We ran PBE+D3(BJ) on the Si2CGe (100) surface (space group Pmn2_1, orthorhombic) (9.9 Å thick film) (remark: doubtful: it includes the strain energy of another functional's geometry) and found that its surface energy is 0.80 J/m2.

When BiSbSe2Te (space group R3m, rhombohedral) is calculated with PBE+D3(BJ), the elastic constant C13 is 26.32 GPa, the elastic constant C33 is 47.75 GPa, the elastic constant C44 is 33.13 GPa and the Poisson's ratio (Hill average) is 0.243.

We ran r2SCAN+SOC on the (11-20) surface of Au2CuSn3 (space group R-3c) (11.1 Å film) and found that its work function is 4.48 eV.

When the (100) surface of La2Ni2In (space group P4/mbm) (3.8 Å film) is calculated with GGA-PBEsol, the work function is 2.48 eV.